When an isolated neutral Cu–I atom pair (lowest-energy state found, zero impact parameter, as a function of c.m. collision energy) is calculated with scalar-relativistic ωB97M-V (remark: not checked against measurements), the distance of closest approach (at 1000 eV) is 0.636 Å and the distance of closest approach (at 3000 eV) is 0.4567 Å.
We ran LAK on r2SCAN geometries on an H atom (of a hydroxyl; nearest O at 0.988 and 1.82 Å; its O has Zn at 2.11 Å (which has 5 O), In at 2.24 Å (6 O), Zn at 2.48 Å (5 O)) at interstitial H (charge -1; as a hydroxyl; nearest metals In at 2.5 Å, In at 2.5 Å, In at 2.7 Å, Zn at 2.8 Å and Zn at 2.8 Å) in melt-quenched amorphous InGaZnO4 (quench rate 3 K/ps) (remark: such values missed their lab check, which had only other elements; a learned potential made the glass; it may ionize in a larger cell; metals trap two of the electrons, and in HSE06 such forms are almost never as stable as charge +1; includes a lasting rearrangement of the glass) and found that its quadrupole coupling C_Q of ²H is 0.217 MHz and its field-gradient asymmetry η is 0.07.
When Ba on Ge's site in diamond-cubic Ge (Fd-3m) is calculated with DD-RSH-CAM (remark: an unsure finite-size correction; not converged with the cell's size; a charge may not be stable; this method missed its lab check on levels), the zero phonon line (electron capture at charge 0) is 0.43 eV.
We ran PBE0-D3(BJ) on the gas-phase reaction ZnHEt → Zn + C2H6 (remark: not checked against measurements) and found that its reaction enthalpy at 298 K is -46.0 kJ/mol and its reaction entropy at 298 K and 1 bar is 91 J/(mol K).
When NH2* → NH* + H* on N-precovered, Si-terminated tetragonal MoSi2(112) (9.7 N/nm²) (supercell area of 1.24 nm²) is calculated with optB88-vdW//rev-vdW-DF2 (remark: the same calculation in rev-vdW-DF2 missed its lab check on clean surfaces' barriers; the surface itself rearranges; the layer has a lower arrangement that the search missed; the barrier may be too high, as the path starts above the reactants' lowest state; may include a further rebuilding of the surface; the barrier may be too low, as DFT didn't follow the whole path), the activation barrier from the adsorbed reactant is 2.01 eV.
When the reaction CH2CCHCCH* + O* → CHCCHCCH* + OH* on Mo(321) is calculated with optB88-vdW//rev-vdW-DF2 (remark: not checked against measurements), the reaction energy (each species adsorbed separately) is 0.38 eV.
When the vacancy–F complex (V_O–F_O) in sinoite (disilicon dinitride oxide) (charge state +1, C1 symmetry, close to Cs) is calculated with RPBE at r2SCAN's lattice, the mean distance from F to 2 Si neighbours (for the defect's F) is 1.807 Å.
We ran CCSD(T)//ωB97X-D3(BJ) on the gas-phase ion-pair formation e⁻ + HfCpH3 → HfCpH2⁺ + H⁻ + e⁻ (remark: not checked against measurements) and found that its thermochemical threshold energy at 0 K is 9.00 eV.
We ran PBEsol on rescaled r2SCAN geometries on H at a vacancy trap site in cubic elemental silver (Fm-3m) (vacancies in thermal equilibrium, H2 partial pressure of 1 bar, neglecting compound formation) (remark: not checked against measurements) and found that its log10 of the solubility in H atoms per host atom (100 °C) is -17.5, its log10 of the solubility in H atoms per host atom (400 °C) is -10.6 and its log10 of the solubility in H atoms per host atom (800 °C) is -7.4.
We ran HSE06 on r2SCAN+rVV10 geometries on the α-PbO2 phase of TiO2 with 1 In substituting for Ti and 1 F for O per 8-formula-unit cell (minimum-energy configuration among those examined, at zero applied stress) (remark: the same calculation in r2SCAN+rVV10 missed its lab check; these methods wrongly put other TiO2 phases below rutile; the α-PbO2-type cell's phonons weren't tested) and found that its energy relative to the rutile phase is 0.9 meV per formula unit.
When Hf0.5Zr0.5O2 in the tetragonal P42/nmc phase with 18.8% cerium substitution on the cation sublattice (no applied stress, one SQS realization with cell contents Hf13Zr13Ce6O64) is calculated with r2SCAN+rVV10 (remark: the tetragonal cell is distorted, and is tetragonal only on average), the shortest edge of the pseudocubic cell is 5.157 Å, the middle edge of the pseudocubic cell is 5.158 Å and the longest edge of the pseudocubic cell is 5.225 Å.
When the reaction O-H* + SiMe3(OMe) → O-SiMe3* + MeOH (SiMe3(OMe) = methoxytrimethylsilane) on methylated amorphous SiO2 with 2.8 × 10¹⁴ Si-CH3/cm² and 1.4 × 10¹⁴ OH/cm² (SiOCH model) (surface cell area 1.45 nm²) is calculated with r2SCAN+rVV10 (remark: one patch of a glass that a learned potential made; the slab may have a lower form), the Bader charge of the reacting H atom at the transition state is 0.65 e and the Bader charge of the reacting Si atom at the transition state is 3.02 e.